DFT results

rev-vdW-DF2 predicts that solid Ni(C11H25NPS)2 (C11H25NPS has SMILES CC(C)N=P([S-])(C(C)(C)C)C(C)(C)C) (molecular solid, P21/c, 4 f.u. per primitive cell) has a mean Ni-S bond length of 2.392 Å, a mean Ni-N bond length of 1.921 Å, a shortest intermolecular S-H contact of 2.73 Å, a shortest intermolecular C-H contact of 2.82 Å and a shortest intermolecular H-H contact of 2.28 Å.